Calculations on an adlayer of Cp on Al-terminated D023-ZrAl3(110) (A = 2.45 nm²) with rev-vdW-DF2 (remark: not checked against measurements) yield a mean reaction energy per adsorbate for forming the adlayer from CH4(g) and H2(g), at 0.4 nm⁻² of 4.89 eV, a mean reaction energy per adsorbate for forming the adlayer from CH4(g) and H2(g), at 0.8 nm⁻² of 4.89 eV, a mean reaction energy per adsorbate for forming the adlayer from CH4(g) and H2(g), at 2.0 nm⁻² of 4.92 eV, a mean reaction energy per adsorbate for forming the adlayer from CH4(g) and H2(g), at 2.4 nm⁻² of 4.98 eV, a mean reaction energy per adsorbate for forming the adlayer from CH4(g) and H2(g), at 2.9 nm⁻² of 5.03 eV and a mean reaction energy per adsorbate for forming the adlayer from CH4(g) and H2(g), at 3.3 nm⁻² of 5.15 eV.
Calculations on the band of the bend of OH bonded to two Hf (the 2nd highest in wavenumber of 4 such; one mode per cell) at the reacting site after the step O-H* + O-Hf(OH)3* → (O)2Hf(OH)2* + H2O (earlier: HfCl4 binds at O-H and loses Cl as HCl, then H2O replaces the grafted group's Cl with OH, releasing HCl (three times)) on HfO2(-111) (monoclinic, hydroxylated, terminal OH 2.3/nm², bridging OH 2.3/nm²) (simulation cell of 1.3 nm²) with DFT-PBEsol (remark: not checked against measurements; the product may have lower forms) yield an I_IR per cell (E ⊥ surface) of 18 km/mol.
With HSE06-D3//r2SCAN+rVV10, we obtain for HNMe2 adsorbed on hydroxylated monoclinic ZrO2(-111), with 2.3 terminal OH, 2.3 bridging OH and 2.3 H2O per nm² (intact molecule, surface coverage 0.75 nm^-2) (remark: not checked against measurements) a ΔE_ads (negative means binding) of -1.26 eV.
Calculations on a W atom (bonded to O and 4 Cl, and to Ni of the surface) of intact adsorbed WOCl4 on clean (110) surface of NiAl (θ = 1.08 nm⁻²) with r2SCAN+rVV10 (remark: partly dissociated, with a bond stretched by over 18%) yield a d_W-O of 1.76 angstrom, a shortest W–Cl bond of 2.32 angstrom, a d_max(W–Cl) of 2.72 angstrom, a W–Ni bond length to the surface of 2.51 angstrom and a height along the surface normal, measured from the adsorbate-free slab's topmost heavy atom of 2.3 angstrom.